Calculated properties

DFT-r2SCAN run on In4Au6PdCu5 (Fmmm) (remark: doubtful) finished: D(E) averaged from about 0.4 eV below to about 0.4 eV above EF = 0.328 states/eV per atom, enthalpy of mixing ΔH_mix from the Pmmm end members Pd3Au3In2 and Cu3Au3In2 = 3.515 meV/atom
HSEsol run on GeSi5(100) slab (Pmn21), 7.7 Å slab, dangling bonds saturated with H finished: computed minimum direct band gap = 1.835 eV
MACE-MPA-0 (machine-learned potential) run on TaPd2Au6 (C2/m) finished: V/N = 17.3 Å3/atom
N12 run on RhNaRb2F6(110) slab (Fm-3m), 9.0 Å slab finished: electron affinity (EA) = 3.49 eV
vdW-DF3-opt2 run on CuPd3Pt2(110) slab (P4/mmm), 7.8 Å slab (remark: doubtful: it includes the strain energy of another functional's geometry) finished: E_surf = 2.01 J/m²
DFT-HSE06 run on BaSF (C2/m), (100) surface, 8.8 Å film finished: electron affinity (EA) = 1.01 eV
SOGGA run on Sn2Ti6O(0001) slab (P-3m1), 18.9 Å slab (remark: doubtful: it includes the strain energy of another functional's geometry) finished: E_surf = 2.09 J/m²
DFT-HSE06 run on Sn2Pd2Y(100) slab (P4/nmm), 6.6 Å slab finished: D(E) averaged from about 0.2 eV below to about 0.2 eV above EF = 0.484 states/eV per atom
MACE-MPA-0 (machine-learned potential) run on ordered In0.4Al0.6P(11-20) slab (R3m), 6.0 Å slab finished: E_surf = 0.67 J/m²
r²SCAN+D3(BJ) run on InGa3S4 (R3m), neutral Ga interstitial, 32-atom cell finished: max. displacement of host atoms = 0.188 angstrom
DFT-HSE06 run on ordered Mg0.25Cd0.75Se0.25Te0.75 (Pm) finished: V/N = 33.2 Å3/atom
DFT-r2SCAN run on NiSbO2 (C2221), neutral Ni-on-Sb antisite, 32-atom cell finished: mean outward NN displacement Δr around the defect = 0.005 angstrom, max. displacement of host atoms = 0.149 angstrom